DFT results

1. initially bare Si-Co-Si-trilayer-terminated CoSi2(111) after adsorption of 3.6 N per nm², reaction N(g) → N(surface), cell area 1.10 nm²: rev-vdW-DF2//r2SCAN+rVV10 (remark: not checked against measurements; a rebuilt layer, which a real surface needn't reach; this coverage is unstable against its neighbours, or a lower structure was missed) mean reaction energy (from zero up to this coverage) -5.45 eV
2. α-cristobalite SiO2(101) with 4.9 single silanols per nm², band of the bend of CH bonded to two C (mixed with the C-C stretch of CH bonded to two C; O-C stretch of CH3 bonded to O; the 3rd highest in wavenumber of 8 such; one mode per cell) at the reacting site after the step O-H* + SiPh(OMe)3 → O-SiPh(OMe)2* + MeOH, 1.6 nm² cell: r2SCAN+rVV10 (remark: not checked against measurements; the product may have lower forms) infrared intensity (per cell, field normal to the surface) 42 km/mol
3. bare m-HfO2(-111), reaction ZnEt2 → ZnEt* + Et* (dissociative adsorption), simulation cell of area 1.31 nm²: r2SCAN+rVV10 (remark: so low a frequency is only rough) lower bound on the transition state's imaginary frequency 93 cm-1
4. diamond cubic Si in Fd-3m, Au on Si's site next to Ga on Si's site, charge +1, spin 1/2, about Cs symmetry, nucleus: Si with 3 Si at 2.34 to 2.36 Å and 1 Au at 2.42 Å, with the most spin: r2SCAN on HSE06 geometries (remark: the isotropic part lacks core polarization) isotropic ²⁹Si hyperfine coupling a -69.4 MHz, axial ²⁹Si hyperfine coupling b (A∥ = a + 2b) -26.4 MHz
5. 4H-SiC in P63mc, O on C's site next to a vacancy of C, on the hexagonal site of C and the quasi-cubic site of C, net spin 1 μB at charge +1 and 0 μB at charge 0: HISS (remark: such barriers missed their lab check, and real ones can be far lower) classical capture barrier from the configuration-coordinate curves (electron capture at charge +1) 0.55 eV, Marcus capture barrier (electron capture at charge +1) 0.50 eV, Marcus capture barrier (hole capture at charge 0) 0.90 eV
6. bare (0001)-oriented ruthenium surface, ordered monolayer of the carboxylic acid C7H5F9O2 (R-COOH → RCOO* + ½ H2, R = 1H,1H,2H,2H-perfluorohexyl), 3.17 molecules/nm², 2 per cell: rev-vdW-DF2 number of gauche bonds in the tails 0 per cell, mean number of bonds to the surface 2 per molecule, mean bond length from the molecule's O to the surface's Ru 2.10 Å